First-principles data

PBE predicts that v_{Zn}⁰ in ordered Mg₀.₂₅Zn₀.₇₅O [Pm3̄m, #221] (supercell size: 32 atoms, reference: pure elements) (remark: doubtful: it includes the strain energy of another functional's geometry) has a formation energy of 4.2 eV.
PBE+D3(BJ) gives a 2D sheet of Ga₆Te₃Se₂S (remark: doubtful) an ionization energy of 5.3 eV.